Calculated properties

formula; space group; system; theory; remark; result
Al; Fm-3m, No. 225; interstitial F atom at an intrinsic stacking fault (ISF) on (111); PBEsol on rescaled r²SCAN geometries (VASP); not checked against measurements; defect–fault interaction energy at the energetically preferred fault site, negative if attractive -0.013 eV
low-density amorphous structure of InGaZnO4 at 5.24 grams per cubic centimetre; -; "In atom (bonded to 5 O; 3.80 Å from the defect) at interstitial H (charge -1; as H on metal; nearest metals In at 1.8 Å, In at 1.9 Å, Zn at 2.8 Å, Zn at 3.0 Å and Zn at 3.3 Å)"; r²SCAN; "such values missed their lab check, which had only other elements; a learned potential made the glass; usually not the lowest form at this charge; includes a lasting rearrangement of the glass; the sign means little, as η is near 1"; "¹¹⁵In nuclear quadrupole coupling constant (C_Q) -245 MHz; electric field gradient asymmetry parameter 0.96"
polar o-ZrO2 with 3.12% of the cations replaced by Be and 1.56% of the O sites left vacant as compensation; -; (001) film at 0% biaxial strain, one quasi-random Zr31BeO63 cell, single domain, axis 1 the long one and 3 along the polarization as counted from fluorite; PBEsol; not checked against measurements; "elastic stiffness coefficient c11 (Voigt notation) 334 GPa; elastic stiffness coefficient c22 (Voigt notation) 354 GPa; elastic stiffness coefficient c33 (Voigt notation) 345 GPa; elastic stiffness coefficient c23 (Voigt notation) 116 GPa; elastic stiffness coefficient c13 (Voigt notation) 109 GPa; elastic stiffness coefficient c12 (Voigt notation) 135 GPa"
interstitial H near the orthorhombic Hf0.5Zr0.5O2(100)/amorphous SiO2 interface; -; 1.4 Å into the amorphous SiO2 from interface 2, bonded to 1 O at charge +1, bonded to 1 Hf + 1 Zr at charge -1, Fermi level at the VBM of orthorhombic Hf0.5Zr0.5O2, against H2 molecules; HSE06; "one site in one model; its depth differs with its charge; not checked against measurements"; defect formation energy in charge state -1 5.35 eV
Ru_Al at the Σ3 (112)[1-10] STGB in CsCl-type RuAl; -; substituting on the most open Al site, one antisite atom per 0.87 nm²; r²SCAN; "not checked against measurements; the host has moments that may be an artifact"; segregation energy relative to a substitutional site in bulk RuAl (negative = favorable segregation) -0.98 eV
an extra Ru atom in amorphous W64B20N16; -; relaxed from the largest voids, mean over sites; RPBE on r²SCAN geometries; "not checked against measurements; a learned potential made the glass"; E_sol (ref. bulk Ru) 0.67 eV
reaction AlCl(OSiH3)(g) + e⁻ → AlCl⁺(g) + SiH3O(g) + 2e⁻; -; -; B2GP-PLYP-D3(BJ)//ωB97X-D3(BJ); not checked against measurements; reaction threshold energy from thermochemistry at 0 K 12.93 eV
CsCu4S3; P4/mmm; r2SCAN structure; r²SCAN + Boltzmann transport with a constant mean free path; "this method missed its lab check; so anisotropic that a polycrystal's value can lie far from the mean"; "low-field Hall coefficient R_0 for H ∥ a at T = 295 K 4.26 ×10⁻¹⁰ m³/C; low-field ordinary R_H (295 K, H ∥ c) 7.81 ×10⁻¹⁰ m³/C; directionally averaged low-field Hall coefficient R_0 at T = 295 K 5.45 ×10⁻¹⁰ m³/C"
C on O's site in a stack of amorphous Al2O3 between W(110) electrodes with 6.2 more O per nm²; -; 1.2 Å from the electrode's outer plane at interface 1, at a site bonded to 1 Al + 3 W, 8.8×10¹³ per cm²; HSE06; "one site in one model; not checked against measurements"; defect formation energy with E_F fixed at the electrode's Fermi level and graphite and O2 molecules as reservoirs 4.14 eV
O on N's site in a stack of amorphous HfO2 between TaN(001) electrodes; -; 4.5 Å inside the electrode from interface 1, at a site bonded to 6 Ta, 8.0×10¹³ per cm²; LAK; "one site in one model; not checked against measurements"; defect formation energy at the electrode Fermi level, referenced to O2 and N2 molecules -0.91 eV
OH-terminated α-Al2O3(0001) with 15.3 bridging OH nm⁻²; -; band of the antisymmetric C-H stretch of CH3 bonded to Si (6 modes per cell) at the reacting site after the step O-H* + SiMe3Cl → O-SiMe3* + HCl, 1.4 nm² cell; rev-vdW-DF2; "not checked against measurements; the product may have lower forms"; surface-normal component of the infrared intensity per cell 26 km/mol
AlTi; P4/mmm, No. 123; random substitution of titanium by aluminum, 2.9 per 100 lattice sites, or 6% of the Ti sites, atoms at rest, averaged over directions; r²SCAN + Kubo-Greenwood on PBEsol geometries; not checked against measurements; "residual resistivity ρ_0 39.8 μΩ cm; specific residual resistivity of the defects ρ_0/c 14 μΩ cm per % of sites"
Si; Fd-3m, No. 227; Si primary knock-on atom (PKA), bonded to 4 Si, 144-atom cell at 0 K, kicked along [1 -0.62 0.12], 43° from pointing at a bonded neighbour, on a line that passes 1.0 Å from the Si atom 3.7 Å ahead, one trajectory after a recoil of 17.2 eV; r²SCAN molecular dynamics; -; "excess potential energy over the defect-free crystal at t = 37.35 fs 10.93 eV; excess potential energy over the defect-free crystal at t = 55.55 fs 11.57 eV"
a-In-Ga-O (cation ratio In:Ga = 3:1); -; "In atom (bonded to 5 O; 2.58 Å from the defect) at interstitial H (charge +1; as a hydroxyl; nearest metals Ga at 2.4 Å, In at 2.5 Å, Ga at 2.5 Å, In at 2.6 Å and In at 3.3 Å)"; HSE06 on r²SCAN geometries; "such values missed their lab check, which had only other elements; a learned potential made the glass"; ¹¹⁵In nuclear quadrupole coupling constant (C_Q) -51 MHz
solid Sn2(OiPr)2Cl2; -; molecular crystal, space group P21/c, 2 formula units per primitive cell; r²SCAN-D4//rev-vdW-DF2; "the same calculation in rev-vdW-DF2 missed its lab check on differences between like compounds; melting and decomposition are ignored; this method overstates metal-organics' vapor pressures, on average over tenfold; the molecule's bonding changes as it leaves the crystal"; "log10(p_vap/Pa) at 25 °C -2.9; log10(p_vap/Pa) at 125 °C 2.4; log10(p_vap/Pa) at 175 °C 4.1; log10(p_vap/Pa) at 225 °C 5.5; sublimation point at 1 Torr 392 K"
N vacancy with added O near the interface of SiO2 on the polar faces of GaN; -; 1.3 Å into the GaN from interface 1, the Ga face, (0001), of GaN against SiO2; HSE06; "one site in one model; shallow levels aren't counted; a charge that is stable in HSE06 wasn't tried in r2SCAN"; "stable charge state at the VBM of GaN 1 e; lowest-energy charge state with the Fermi level at the GaN CBM -1 e"
amorphous hydrogenated silicon nitride (SiN:H) with 20 atomic percent hydrogen (simulation cell Si44N62H26); -; reaction Si-N + H2S → Si-SH + H-N of one molecule with one Si-N bond, lowest found in a search over such bonds; PBE0-D3(BJ) on r²SCAN+rVV10 geometries; "the same calculation in r2SCAN+rVV10 missed its lab check on reaction energies; the glass is a bond-switching model; includes a lasting rearrangement of the glass"; energy of the product minus that of the free molecule plus the empty glass -1.36 eV
gas-phase dissociative electron attachment e⁻ + ScMe2 → ScMe⁻ + CH3; -; -; PBE0-D3(BJ)//ωB97X-D3(BJ); not checked against measurements; reaction threshold energy from thermochemistry at 0 K 1.99 eV
bare W(110); -; "O atom (bonded to 3 W of the surface; one of 3 alike) of reacted O3 (split into 3 × O (on W)), coverage 0.88 per nm²"; RPBE ΔSCF on r²SCAN+rVV10 geometries; "its lab check passed, but had no case like this; other products may be lower"; O 1s core-electron binding energy (CEBE) from E_F on a scale anchored to one measured line 530.58 eV
gas-phase reaction e + Mo(OH)2 → OH⁺ + Mo(OH) + 2e; -; -; r²SCAN-D4//ωB97X-D3(BJ); not checked against measurements; reaction threshold energy from thermochemistry at 0 K 17.19 eV
OH adlayer on the Al/Sc-terminated Al3Sc(111) surface; -; 1.16 nm² cell; optB88-vdW//rev-vdW-DF2; "not checked against measurements; the surface itself rearranges"; integral formation energy per adsorbate at 14.6 nm⁻², H2O(g)/H2(g) references -1.44 eV
the gas-phase dissociation SiF(OH) → Si(OH) + F; -; -; r²SCAN-D4//ωB97X-D3(BJ); not checked against measurements; BDE at 0 K 6.42 eV
Si_Al at the Σ3 (112)[1-10] STGB in CsCl-type NiAl; -; substituting for Al 3.6 Å from the boundary plane, one solute atom per 0.80 nm²; r²SCAN; not checked against measurements; segregation energy relative to a substitutional site in bulk NiAl (negative = favorable segregation) -0.02 eV
reaction WOCl4(g) + SiH3N(CH3)2(g) → WO(N(CH3)2)Cl3(g) + SiH3Cl(g); -; -; ωB97X-D3(BJ); -; "first reactant's reacting W–Cl bond length 2.28 Å; Mayer bond index for the W-Cl bond that reacts in the first reactant 1.10; Hirshfeld charge q_W in reactant 1 0.69 e; length of the silicon–nitrogen bond that reacts in the second reactant 1.72 Å; Mayer bond order of the reacting Si-N bond in the second reactant 1.11; Hirshfeld charge on Si in the second reactant 0.34 e"